First-principles data

silicon (amorphous, hydrogenated, 10 at.% H, cell formula H₁₂Si₁₀₈), reaction Si-H + NH3 → Si-NH2 + H2 of one molecule with one Si-H bond, at one 1.5 Å bond picked as typical, with the attacked Si bonded to H at 1.50, Si at 2.30, Si at 2.32 and Si at 2.32 Å, and the leaving H to 1 Si, with the molecule beside it, before it reacts by r²SCAN+rVV10 (remark: a learned potential made the glass; other bonds change too) => interatomic distance from the attacked Si center to the leaving-group H 1.49 angstrom, separation between the Si under attack and the incoming molecule's N 3.97 angstrom, r(N_mol···H_transferred) 1.03 angstrom, distance between the leaving H and the transferred H 1.88 angstrom